Formula	Case	Functional	Remark	Result
•Si≡O3 defect near the SiO2/Si(001) interface	3.1 Å into the amorphous SiO2 from interface 1, total charge 0, reaction: Si-H → bare Si + H on a nearby anion	r²SCAN	one path at one site in one model; only H's modes are counted; the same calculation in HSE06 missed its lab check	zero-point correction to the forward barrier (with hydrogen) -0.087 eV; zero-point correction to the forward barrier (with deuterium) -0.061 eV; zero-point correction to the reverse barrier (with hydrogen) -0.154 eV; zero-point correction to the reverse barrier (with deuterium) -0.109 eV; zero-point correction to the reaction energy (with hydrogen) 0.067 eV; zero-point correction to the reaction energy (with deuterium) 0.047 eV
a Ge dangling bond (backed by two Ge and one O) near the interface of Al2O3 on Ge(001)	0.3 Å into the Ge from interface 2, the lower (001) face of Ge against Al2O3, total charge 0, reaction: Ge-H → bare Ge + H on a nearby anion	r²SCAN	one path at one site in one model; the products have a lower arrangement; only H's modes are counted; not checked against measurements	zero-point correction to the forward barrier (with hydrogen) -0.074 eV; zero-point correction to the forward barrier (with deuterium) -0.052 eV; zero-point correction to the reverse barrier (with hydrogen) -0.142 eV; zero-point correction to the reverse barrier (with deuterium) -0.100 eV; zero-point correction to the reaction energy (with hydrogen) 0.068 eV; zero-point correction to the reaction energy (with deuterium) 0.048 eV
O vacancy near the interface of orthorhombic HfO2(100) on amorphous SiO2	3.0 Å into the orthorhombic HfO2 from interface 1, total charge 0, reaction: among the atoms of the O vacancy + H2, a step that breaks Hf-H and forms Hf-H and Hf-H	r²SCAN	one path at one site in one model; a more direct path may be much lower; the start was held apart, and is no minimum; a doubtful saddle; no saddle lies above both ends; only H's modes are counted; not checked against measurements	zero-point correction to the forward barrier (with hydrogen) 0.000 eV; zero-point correction to the forward barrier (with deuterium) 0.000 eV; zero-point correction to the reverse barrier (with hydrogen) 0.000 eV; zero-point correction to the reverse barrier (with deuterium) 0.000 eV; zero-point correction to the reaction energy (with hydrogen) 0.000 eV; zero-point correction to the reaction energy (with deuterium) 0.000 eV
N vacancy near the interface of SiO2 on the polar faces of GaN	5.9 Å into the GaN from interface 2, the N face, (000-1), of GaN against SiO2, total charge +1, reaction: the N vacancy + H2 → 2 H on its cations	r²SCAN	one path at one site in one model; the H2 is bound to the site; only H's modes are counted; not checked against measurements	zero-point correction to the forward barrier (with hydrogen) -0.081 eV; zero-point correction to the forward barrier (with deuterium) -0.057 eV; zero-point correction to the reverse barrier (with hydrogen) -0.024 eV; zero-point correction to the reverse barrier (with deuterium) -0.017 eV; zero-point correction to the reaction energy (with hydrogen) -0.056 eV; zero-point correction to the reaction energy (with deuterium) -0.040 eV
reaction Ru(acac)2(CO)2* → Ru(CH3C(O)CC(CH3)O)(acac)(CO)2* + H* on Al-terminated RuAl(100)	acac: acetylacetonate	rev-vdW-DF2	the barrier may be far too high, as the path may not begin at the reactant's lowest pose	zero-point correction to the forward barrier -0.17 eV
near-interface Si dangling bond backed by three C, Al2O3 on 4H-SiC(0001)	0.8 Å into the 4H-SiC from interface 1, the Si face, (0001), of 4H-SiC against Al2O3, total charge 0, reaction: Si• + HCl → Si-Cl + H	r²SCAN	one path at one site in one model; the start was held apart, and is no minimum; a doubtful saddle; no saddle lies above both ends; the path dips below its end; only H's modes are counted; not checked against measurements	zero-point correction to the forward barrier (with hydrogen) 0.000 eV; zero-point correction to the forward barrier (with deuterium) 0.000 eV; zero-point correction to the reverse barrier (with hydrogen) 0.156 eV; zero-point correction to the reverse barrier (with deuterium) 0.110 eV; zero-point correction to the reaction energy (with hydrogen) -0.156 eV; zero-point correction to the reaction energy (with deuterium) -0.110 eV
C dangling bond (three Si back bonds) near the interface of SiO2 with the polar faces of 4H-SiC	0.8 Å into the 4H-SiC from interface 2, the C face, (000-1), of 4H-SiC against SiO2, total charge 0, reaction: C-H + HF → C-F + H2	r²SCAN	one path at one site in one model; an end point may not be fully relaxed; only H's modes are counted; not checked against measurements	zero-point correction to the forward barrier (with hydrogen) -0.186 eV; zero-point correction to the forward barrier (with deuterium) -0.131 eV; zero-point correction to the reverse barrier (with hydrogen) 0.052 eV; zero-point correction to the reverse barrier (with deuterium) 0.037 eV; zero-point correction to the reaction energy (with hydrogen) -0.237 eV; zero-point correction to the reaction energy (with deuterium) -0.168 eV
regular oxygen atom near the interface of amorphous Al2O3 on SnO(001)	2.7 Å into the amorphous Al2O3 from interface 1, total charge +1, reaction: O-H → H on another O, sought towards the channel's middle	r2SCAN+rVV10	one path at one site in one model; only H's modes are counted; not checked against measurements	zero-point correction to the forward barrier (with hydrogen) -0.139 eV; zero-point correction to the forward barrier (with deuterium) -0.098 eV; zero-point correction to the reverse barrier (with hydrogen) -0.111 eV; zero-point correction to the reverse barrier (with deuterium) -0.078 eV; zero-point correction to the reaction energy (with hydrogen) -0.028 eV; zero-point correction to the reaction energy (with deuterium) -0.020 eV
Ge3≡Ge• dangling bond near the HfO2/Ge(001) interface	0.7 Å into the Ge from interface 2, the lower (001) face of Ge against HfO2, total charge 0, reaction: Ge-H → bare Ge + H on a nearby anion	r²SCAN	one path at one site in one model; only H's modes are counted; not checked against measurements	zero-point correction to the forward barrier (with hydrogen) -0.079 eV; zero-point correction to the forward barrier (with deuterium) -0.056 eV; zero-point correction to the reverse barrier (with hydrogen) -0.188 eV; zero-point correction to the reverse barrier (with deuterium) -0.133 eV; zero-point correction to the reaction energy (with hydrogen) 0.109 eV; zero-point correction to the reaction energy (with deuterium) 0.077 eV
a Ga dangling bond (backed by three N) near the interface of Al2SiO5 on GaN(0001)	0.9 Å into the GaN from interface 1, the Ga face, (0001), of GaN against Al2SiO5, total charge 0, reaction: Ga-H → bare Ga + H on a nearby anion	r²SCAN	one path at one site in one model; the products have a lower arrangement; only H's modes are counted; not checked against measurements	zero-point correction to the forward barrier (with hydrogen) -0.058 eV; zero-point correction to the forward barrier (with deuterium) -0.041 eV; zero-point correction to the reverse barrier (with hydrogen) -0.146 eV; zero-point correction to the reverse barrier (with deuterium) -0.103 eV; zero-point correction to the reaction energy (with hydrogen) 0.088 eV; zero-point correction to the reaction energy (with deuterium) 0.063 eV